At the r²SCAN+U level, orthorhombic terbium orthochromite (at a temperature of 600 K) shows a phonon thermal conductivity along the a axis of 4.7 W/(m·K), a lattice thermal conductivity along the b axis of 4.6 W/(m·K) and a κ<sub>L</sub>,c of 4.5 W/(m·K).

According to r²SCAN+rVV10, Rb4LaCe3S8 (R-3m) (at 300 K) has a phonon thermal conductivity along the a axis of 4.0 W/(m·K), a lattice thermal conductivity along the b axis of 4.0 W/(m·K) and a κ<sub>L</sub>,c of 2.6 W/(m·K).

At the r²SCAN level, Ca<sub>2</sub>Sn<sub>3</sub>O<sub>8</sub> (C2/m) (at a temperature of 300 K) shows a κ<sub>ph</sub> of 11 W/(m·K), a κ<sub>L</sub> (isotopically pure) of 11 W/(m·K), a lattice thermal conductivity κ<sub>L</sub> for 100 nm grains of 5.9 W/(m·K), a phonon thermal diffusivity of 4.6 mm²/s, a constant-volume volumetric heat capacity ρc_v of 2.31 MJ/(m³ K) and a heat-capacity-weighted phonon–phonon linewidth in per cent of frequency of 1.3.

At the r²SCAN level, Bi<sub>2</sub>CuPtO<sub>6</sub> (P2<sub>1</sub>/c) (at a temperature of 600 K) shows a phonon thermal conductivity along the a axis of 3.7 W/(m·K), a lattice thermal conductivity along the b axis of 2.8 W/(m·K) and a κ<sub>L</sub>,c of 2.5 W/(m·K).

At the r²SCAN level, Li<sub>3</sub>Sc(BO<sub>3</sub>)<sub>2</sub> (P2<sub>1</sub>/c) (at a temperature of 600 K) shows a phonon thermal conductivity along the a axis of 3.3 W/(m·K), a lattice thermal conductivity along the b axis of 2.6 W/(m·K) and a κ<sub>L</sub>,c of 3.0 W/(m·K).

According to r²SCAN, SrZn<sub>2</sub>WN<sub>4</sub> (I-42m) (at a temperature of 300 K) has a κ<sub>ph</sub> of 7.0 W/(m·K), a κ<sub>L</sub> (isotopically pure) of 7.1 W/(m·K), a lattice thermal conductivity κ<sub>L</sub> for 100 nm grains of 4.7 W/(m·K), a phonon thermal diffusivity of 2.9 mm²/s, a constant-volume volumetric heat capacity ρc_v of 2.39 MJ/(m³ K) and a heat-capacity-weighted phonon–phonon linewidth in per cent of frequency of 2.6.

According to r²SCAN+rVV10, tritin tetraoxide (P2<sub>1</sub>/c) (at a temperature of 600 K) has a κ<sub>ph</sub> of 4.1 W/(m·K), a κ<sub>L</sub> (isotopically pure) of 4.2 W/(m·K), a lattice thermal conductivity κ<sub>L</sub> for 100 nm grains of 2.8 W/(m·K), a phonon thermal diffusivity of 1.7 mm²/s, a constant-volume volumetric heat capacity ρc_v of 2.41 MJ/(m³ K) and a heat-capacity-weighted phonon–phonon linewidth in per cent of frequency of 2.8.

According to r²SCAN+rVV10, Sr<sub>3</sub>BiN (P6<sub>3</sub>/mmc) (at a temperature of 300 K) has a phonon thermal conductivity along the a axis of 1.7 W/(m·K), a lattice thermal conductivity along the b axis of 1.7 W/(m·K) and a κ<sub>L</sub>,c of 6.4 W/(m·K).

According to r²SCAN, YPS (Pnma) (at a temperature of 600 K) has a phonon thermal conductivity along the a axis of 3.5 W/(m·K), a lattice thermal conductivity along the b axis of 4.3 W/(m·K) and a κ<sub>L</sub>,c of 1.9 W/(m·K).

According to r²SCAN+U, PdCr<sub>2</sub>O<sub>6</sub> (Pnnm) (at a temperature of 300 K) has a κ<sub>ph</sub> of 30 W/(m·K), a κ<sub>L</sub> (isotopically pure) of 30 W/(m·K), a lattice thermal conductivity κ<sub>L</sub> for 100 nm grains of 15 W/(m·K), a phonon thermal diffusivity of 10 mm²/s, a constant-volume volumetric heat capacity ρc_v of 2.87 MJ/(m³ K) and a heat-capacity-weighted phonon–phonon linewidth in per cent of frequency of 0.65.

At the r²SCAN+U level, Ca<sub>2</sub>Mn<sub>3</sub>O<sub>8</sub> (C2/m) (at a temperature of 600 K) shows a κ<sub>ph</sub> of 8.1 W/(m·K), a κ<sub>L</sub> (isotopically pure) of 8.1 W/(m·K), a lattice thermal conductivity κ<sub>L</sub> for 100 nm grains of 5.9 W/(m·K), a phonon thermal diffusivity of 2.5 mm²/s, a constant-volume volumetric heat capacity ρc_v of 3.29 MJ/(m³ K) and a heat-capacity-weighted phonon–phonon linewidth in per cent of frequency of 1.8.

According to r²SCAN+U+rVV10, CoMn<sub>5</sub>O<sub>12</sub> (C2/m) (at a temperature of 300 K) has a κ<sub>ph</sub> of 99 W/(m·K), a κ<sub>L</sub> (isotopically pure) of 99 W/(m·K), a lattice thermal conductivity κ<sub>L</sub> for 100 nm grains of 50 W/(m·K), a phonon thermal diffusivity of 36 mm²/s, a constant-volume volumetric heat capacity ρc_v of 2.72 MJ/(m³ K) and a heat-capacity-weighted phonon–phonon linewidth in per cent of frequency of 0.33.

According to r²SCAN, sodium yttrium orthosilicate (Pnma) (at a temperature of 600 K) has a phonon thermal conductivity along the a axis of 2.5 W/(m·K), a lattice thermal conductivity along the b axis of 3.3 W/(m·K) and a κ<sub>L</sub>,c of 2.8 W/(m·K).

At the r²SCAN level, TiGeO4 (Cmmm) (at 600 K) shows a κ<sub>ph</sub> of 8.7 W/(m·K), a κ<sub>L</sub> (isotopically pure) of 8.8 W/(m·K), a lattice thermal conductivity κ<sub>L</sub> for 100 nm grains of 7.0 W/(m·K), a phonon thermal diffusivity of 2.3 mm²/s, a constant-volume volumetric heat capacity ρc_v of 3.81 MJ/(m³ K) and a heat-capacity-weighted phonon–phonon linewidth in per cent of frequency of 5.5.

According to r²SCAN, CuGa<sub>2</sub>AsSe<sub>2</sub> (I-4m2) (at a temperature of 300 K) has a phonon thermal conductivity along the a axis of 11 W/(m·K), a lattice thermal conductivity along the b axis of 11 W/(m·K) and a κ<sub>L</sub>,c of 7.2 W/(m·K).

According to r²SCAN, YN (P63/mmc) (at 600 K) has a phonon thermal conductivity along the a axis of 15 W/(m·K), a lattice thermal conductivity along the b axis of 15 W/(m·K) and a κ<sub>L</sub>,c of 31 W/(m·K).